Calculated properties

the reaction SiF3CH3* → CH3* + SiF3* on Si-terminated C49-TiSi2(021) (axes a < c < b) by RPBE//rev-vdW-DF2 => activation barrier from the adsorbed reactant 2.31 eV, energy of the transition state relative to the gas-phase reactant 2.38 eV
SiMe2(NMe2)2 adsorbed on amorphous SiO2 with 4.1 F per nm², not dissociated, surface concentration 0.69E14 cm-2 by rev-vdW-DF2//r2SCAN+rVV10 (remark: not checked against measurements; one small patch, and a learned potential made the glass; the surface is metastable, as it has a lower form) => adsorption energy (negative if bound) -0.60 eV
F/Si(100)-(2×1) (1 ML, one F per dimer atom), O atom (bonded to Mo, and to Si of the surface) of intact adsorbed MoO2Cl2, coverage 0.85 × 10¹⁴ cm⁻² by PBEsol ΔSCF on r2SCAN+rVV10 geometries (remark: not checked against measurements; a bond of the surface opens; less sure, as electrons probably drifted into a level that the hole pulls down) => core-level O 1s binding-energy shift (relative to O bonded to Mo in gaseous MoO2Cl2) -1.54 eV
amorphous mixed oxide of indium, gallium and zinc in the atomic proportions 3:1:2, O atom (of a hydroxyl; neighbours In at 2.11 Å (which has 5 O), In at 2.14 Å (6 O); H at 0.988 Å; 0.99 Å from the defect) at interstitial H (charge +1; as a hydroxyl; nearest metals In at 2.4 Å, In at 2.6 Å, In at 2.8 Å, In at 2.9 Å and In at 3.4 Å) by r2SCAN (remark: not checked against measurements; a learned potential made the glass; without the cell's charged background, about 0.2 eV higher per unit of positive charge; with the core hole its sign may differ) => initial-state O 1s binding-energy shift (relative to its element's mean in the defect-free film) 0.44 eV, initial-state O 1s binding-energy shift (relative to the same atom without the defect) 0.41 eV